- In4N2PAs (P3m1, #156), neutral indium vacancy (next to 4 N), 32-atom cell, chemical potentials of the pure elements: DFT (LDA) (remark: doubtful: it includes the strain energy of another functional's geometry) formation energy 4.4 eV
- Au5AgSb (P4/mmm), neutral Au-on-Ag antisite, 28-atom cell, from the pure elements: r2SCAN+SOC (remark: doubtful: it includes the strain energy of another functional's geometry) formation energy 0.2 eV
- BaNb5O8 (P4/m, #83), neutral interstitial niobium, 28-atom cell, chemical potentials of the pure elements: MACE-MPA-0 (machine-learned potential) formation energy 7.1 eV
- VMoMnFeAl (R3m, #160), neutral vanadium antisite on the aluminum site, 35-atom cell, chemical potentials of the pure elements: r2SCAN+rVV10 formation energy 1.0 eV